CdGePAs (space group R3m) by r2SCAN => theoretical band-gap energy 0.00 eV
SiSSe, Bi_Se in a sheet, 1 out of 12 by PBE => maximum local spin moment 0.160 μB
Mg3ZnO4 (space group R-3m, No. 166), Al_Zn, 25% Al-doped by PBE (remark: doubtful: this method may have relaxed the cell to another structure than the given one) => ⟨d⟩ from the doped site to its 6 NNs 2.023 angstrom, relative change in volume per atom 4.350 %
RuNiSi2 (space group P2_1, No. 4), (100) surface plane, thickness t = 13.7 Å by PET-OMat-S (machine-learned potential) => surface energy σ 2.28 J m⁻²